Calculated properties

| formula | symmetry | method | result | experiment |
|---|---|---|---|---|
| Ca1 I2 O6 | P21, no. 4 | r²SCAN, for one domain at 0 K | absolute c-axis piezoelectric strain coefficient d_33 0.0 pC/N | - |
| Al1 Ba4 Si3 | Cm, no. 8 | DFT-r2SCAN | volume 33.3 Å^3/atom | - |
| Ag2 Sr1 | Imma, no. 74 | DFT-r2SCAN | ΔE_f -0.29 eV per atom | - |
| LaAsS | Pnma | DFT-r2SCAN | density 5.67 g/cm^3; cohesive energy E_c 5.15 eV per atom; density of states at the Fermi energy 0.002 per eV per atom | - |
| Cs1 O12 Te4 Tl7 | P1, no. 1 | r²SCAN+rVV10 | ΔE_f -1.09 eV per atom | - |
| Cs2 I4 Pd1 | P4/mmm, no. 123 | DFT-HSE06 | computed bandgap energy 1.87 eV | - |
| NbP3O10 | P21 | DFT-r2SCAN | magnetic moment per atom 0.00 Bohr magnetons per atom | - |
| NbO2Cl | P21/m | r²SCAN+rVV10 | ΔE_f -2.52 eV per atom | - |
| Fe1 Rb1 S2 | Immm, no. 71 | r²SCAN+rVV10, averaged at 300 K | average effective mass of holes 1.18 m_0 | - |
| As4 Ca1 K1 Rh4 | Cmmm, no. 65 | DFT-r2SCAN | computed bandgap energy 0.00 eV | - |
| I3 P8 Y1 | P-1, no. 2 | DFT-HSE06 | computed bandgap energy 0.72 eV | - |
| Cu3 Sb4 Zr3 | I-43d, no. 220 | DFT-r2SCAN | Fermi velocity v_F 2.12 10⁵ m/s | - |
| Bi1 Pd2 Tb1 | Fm-3m, no. 225 | DFT-r2SCAN | density 11.76 g/cm^3; decomposition energy ΔE_d (compound minus competing phases) 111 meV per atom; density of states at the Fermi energy 0.27 per eV per atom | - |
| MgCuGe | P4/nmm | DFT-r2SCAN | magnetic moment per atom 0.00 Bohr magnetons per atom | - |
| Ge2AsSeCl3 | Pm | DFT-r2SCAN | density 3.17 g/cm^3; decomposition energy ΔE_d (compound minus competing phases) 28 meV per atom; cohesive energy E_c 3.09 eV per atom | - |
| B2 O3 | C2, no. 5 | DFT-HSE06 | computed bandgap energy 8.25 eV | B2 O3 (amorphous): optical gap = 7.2 eV |
| Cu1 S2 | Pnnm, no. 58 | isotropic Eliashberg theory in PBEsol | superconducting critical temperature T_c from the isotropic Eliashberg equations 0.4 K | Cu1 S2 (pyrite, Pa-3): superconducting temperature = 1.5 K (synthesized under high pressure) |
| SrSnS2 | Pm | DFT-HSE06 | computed bandgap energy 0.93 eV | - |
| K1 Li1 Te1 | F-43m, no. 216 | r²SCAN+rVV10 | magnetic moment per atom 0.00 Bohr magnetons per atom | - |
| Ba2 F7 Li3 | P-421m, no. 113 | DFT-r2SCAN | ΔE_f -3.62 eV per atom | - |
| Ca1 O3 Sn1 | R3c, no. 161 | DFT-r2SCAN | m_e* 0.40 m_0 | - |
| β-MoGe2 | - | DFT-PBEsol | ΔE_f -0.24 eV per atom | - |
| Rh1 Sb2 Tc1 | Pmn21, no. 31 | r²SCAN+rVV10 | density 9.99 g/cm^3; decomposition energy ΔE_d (compound minus competing phases) 112 meV per atom; cohesive energy E_c 4.79 eV per atom; density of states at the Fermi energy 0.18 per eV per atom | - |
| Li1 P1 S4 | C2/m, no. 12 | PBE0 | PBE0 band gap 4.16 eV | - |
| Be1 F4 Li1 Na1 | R-3, no. 148 | DFT-r2SCAN | ΔE_f -3.27 eV per atom | - |
| Cs2 H6 Ir1 Li1 | Fm-3m, no. 225 | DFT-r2SCAN | volume 15.8 Å^3/atom | - |
| 1T'-TaTe2 | C2/m, no. 12 | r²SCAN+rVV10 | density 9.04 g/cm^3; decomposition energy ΔE_d (compound minus competing phases) -41 meV per atom; cohesive energy E_c 4.88 eV per atom; density of states at the Fermi energy 0.34 per eV per atom | density = 9.4 g/cm³ (monoclinic, 298 K) |
| Ac2MgO4 | Cmce | DFT-PBEsol | ΔE_f -3.19 eV per atom | - |
| O6 Pd3 Pt1 Rb2 | R-3m, no. 166 | DFT-r2SCAN | density 6.08 g/cm^3; decomposition energy ΔE_d (compound minus competing phases) -28 meV per atom; cohesive energy E_c 3.98 eV per atom | - |
| Li1 Se1 Tl1 | Pnma, no. 62 | a calculation of effective masses (r²SCAN on HSE06's structure, without spin-orbit coupling) | average effective mass of holes 0.62 m_0; conduction-band density of states effective mass 0.95 m_0; lightest principal electron mass 0.32 m_0; largest principal value of the conduction-band effective mass tensor 0.47 m_0; energy separation to the next conduction band at the CBM 0.02 eV; density of states effective mass of holes m_dh 1.10 m_0 | - |
| CuSe | P63mc | DFT-PBEsol | intrinsic resistivity at 300 K 24.3 μΩ·cm | - |
| Br1 Sb1 Se1 | P3m1, no. 156 | r²SCAN+rVV10 | conduction-band density of states effective mass 0.40 m_0; lightest principal electron mass 0.29 m_0; largest principal value of the conduction-band effective mass tensor 0.90 m_0; energy separation to the next conduction band at the CBM 1.02 eV; density of states effective mass of holes m_dh 2.00 m_0; smallest principal effective mass of holes 0.61 m_0 | - |